First-principles data

SnSrBaO4 (Cmc21); r²SCAN (remark: doubtful); orientationally averaged effective hole mass (harmonic average): 1.976 m_0